Task: estimate the DFT-HSE06 result for SrCs$_3$Br$_5$ [C2/c].
Answer: calculated E$_g$ 5.5 eV

Task: estimate the DFT-HSE06 result for OsPTe [P2$_1$/c].
Answer: calculated E$_g$ 1.9 eV

Task: estimate the DFT-r2SCAN result for AgMnO3 [R-3].
Answer: calculated E$_g$ 0.0 eV

Q: What does GW (G₀W₀@HSE06) give for SnPtPrLi [F$\bar{4}$3m] (start: HSE06) (remark: 4f levels left out)?
A: The calculated E$_g$ is 0.9 eV.

Task: estimate the DFT-r2SCAN result for Pt$_2$MgGd [Fm$\bar{3}$m].
Answer: calculated E$_g$ 0.0 eV

Task: estimate the DFT-r2SCAN result for InNi$_2$Ti$_2$Sb [P$\bar{4}$m2].
Answer: calculated E$_g$ 0.5 eV

Q: What does DFT-r2SCAN give for IrIn2 [Fddd]?
A: The calculated E$_g$ is 0.0 eV.

Task: estimate the DFT-HSE06 result for PdTl$_2$I$_4$Br$_2$ [P2$_1$/c].
Answer: calculated E$_g$ 0.4 eV

Task: estimate the DFT-HSE06 result for HPC-bismuth oxide.
Answer: calculated E$_g$ 2.4 eV
Experiment gives Bi2O3 (α) a band gap of 2.85 eV (indirect).

Q: What does r2SCAN+rVV10 give for Zr$_2$S$_3$ [P6$_3$/mmc]?
A: The calculated E$_g$ is 0.0 eV.

Q: What does r2SCAN+U give for VFeF$_6$ [R$\bar{3}$]?
A: The calculated E$_g$ is 1.2 eV.

Task: estimate the DFT-r2SCAN result for CoNiBi$_4$O$_8$ [P4/n].
Answer: calculated E$_g$ 1.0 eV

Q: What does DFT-r2SCAN give for Mo$_3$SnSe$_3$ [P6$_3$/m]?
A: The calculated E$_g$ is 0.0 eV.

Task: estimate the r2SCANh result for Lu3TaO7 [Pnma].
Answer: calculated E$_g$ 4.9 eV

Task: estimate the DFT-HSE06 result for AgRb$_2$F$_4$ [I4/mmm].
Answer: calculated E$_g$ 0.1 eV

Q: What does DFT-r2SCAN give for MnSrO$_2$ [Cmcm]?
A: The calculated E$_g$ is 0.4 eV.